Simulation summary

[ωB97M-V/C-PCM//B3LYP-D4] F⁻ attack on a GeH(GeH3)(SiH3)-SiH3 cluster representing SiGe with Ge–Si bond rupture in aqueous medium, 3 further explicit waters, etchant at 1 mol/L, direct path with no adduct (remark: this method missed its lab check; no saddle was found, so a constrained structure stands in for it): ΔG‡ of the first step (concerted Ge–F formation and Ge–Si cleavage) measured from the separated reactants at 25 °C = 169.3 kJ mol⁻¹, Gibbs free energy of TS2 (Ge–O bond formation) relative to the separated reactants at 25 °C = 179.3 kJ mol⁻¹
[r²SCAN] amorphous In-Ga-Zn oxide (In:Ga:Zn = 3:2:1), In atom (neighbours O at 2.04, 2.07, 2.07 and 2.08 Å; nearest metal Ga at 3.34 Å; 4.24 Å from the defect) at an O vacancy holding one H (charge 0; as H on metal; the missing O was bonded to 3 In; nearest metals In at 2.0 Å, In at 2.3 Å, In at 2.5 Å, In at 3.0 Å and In at 3.5 Å) (remark: a learned potential made the glass; it may ionize in a larger cell; this form is never the stable one in HSE06): s contribution to the local spin moment in the PAW sphere = 0.003 electrons, atomic p spin population (PAW sphere) = 0.000 electrons, local d spin magnetization in the PAW sphere = 0.000 electrons